{"compound": "interstitial H in amorphous In-Si oxide (In:Si = 5:1)", "system": "155-atom sample no. 4", "method": "HISS + transition-state theory with r2SCAN prefactors", "remark": "a learned potential made the glass; the activation energy is too high, to judge by measurements on In-Ga-Zn oxides", "activation energy of the defect's diffusivity (charge +1, 100 to 400 °C) [eV]": 1.38, "log10 of the diffusivity's Arrhenius prefactor in cm²/s (charge +1, 100 to 400 °C)": -1.1}